compound; space group; system; method; remark; result
Si₃H₈* + Cl* → SiH₃SiH₂SiH₂* + HCl* step on the (111) surface of NiSi, Ni/Si-terminated and precovered with 6.9 Cl per nm²; -; simulation cell of 1.16 nm² in the surface plane; RPBE//rev-vdW-DF2; "not checked against measurements; an adsorbed state may be short-lived; the layer rearranges into a higher form than its reference, and a lower one may exist"; ΔE_rxn (species adsorbed separately) 0.12 eV
Ti(0001) with subsurface interstitial P; -; areal phosphorus concentration 1.9 nm⁻², lowest-energy configuration with the atom 2.15–4.3 Å below the surface; BEEF-vdW on rescaled rev-vdW-DF2 geometries; "the same calculation in rev-vdW-DF2 missed its lab check on pure metals; magnetic, but relaxed without spin; a whole plane shifted sideways, so it may depend on the slab's size"; "energy change on absorbing one phosphorus atom from PH₃ gas, leaving 3/2 H₂ in the gas phase (negative if energy is released) -1.51 eV; energy referenced to phosphorus adsorbed on the surface 0.72 eV"
monoclinic HfO₂; P2₁/c, no. 14; Zr substituting for Hf next to a Cu interstitial (Zr_Hf–Cuᵢ), charge 0, spin 1/2, about C1 symmetry, nucleus: O with 1 Cu at 1.95 Å and 3 Hf at 2.11 to 2.17 Å, 4.03 Å from the atom with the most spin; r²SCAN on HSE06 geometries; this charge is never the stable one; "¹⁷O NQCC -2.16 MHz; N↑ − N↓ in the atom's Voronoi cell 0.060 electrons"
amorphous indium zinc oxide with an atomic In:Zn ratio of 5:1; -; "O atom (neighbours Zn at 2.00 Å (which has 4 O), In at 2.10 Å (6 O), In at 2.12 Å (5 O); 3.22 Å from the defect) at an O vacancy holding one H (charge +1; as H on metal; the missing O was bonded to 3 In and 1 Zn; nearest metals In at 2.1 Å, In at 2.2 Å, In at 2.6 Å, Zn at 3.3 Å and In at 3.4 Å)"; DFT-r2SCAN; "not checked against measurements; a learned potential made the glass; without the cell's charged background, about 0.2 eV higher per unit of positive charge; with the core hole its sign may differ"; "initial-state O 1s core-level binding energy shift relative to the O average in the defect-free film 0.08 eV; initial-state chemical shift of the O 1s XPS binding energy from the same atom's defect-free value -0.36 eV"